First-principles data

[DFT-HSE06] HfO2 (hafnium oxide) (Pca2_1, no. 29), F_{O}–Sc_{Hf} center, charge -1, spin 1/2, on the O site with 3 Hf at a mean 2.10 Å, about C1 symmetry, nucleus: F with 1 Sc at 2.14 Å and 2 Hf at 2.18 to 2.32 Å, part of the defect, 2.32 Å from the atom with the most spin (remark: this charge is never the stable one; the electron may be partly the host's own; in a test radical the isotropic part was over 25% off the all-electron value): ¹⁹F hyperfine A-tensor eigenvalue with the smallest absolute value = 236 MHz, intermediate-magnitude principal value of the ¹⁹F hyperfine tensor = 236 MHz, largest-magnitude ¹⁹F HFC tensor principal component = 336 MHz, core spin-polarization component of the ¹⁹F isotropic HFCC = -16.9 MHz